DFT-PBE predicts that AlCuNi(010) [Imm2, No. 44] (6.6 Å slab) has a density of states within about 0.2 eV of the Fermi level of 0.542 states/eV per atom.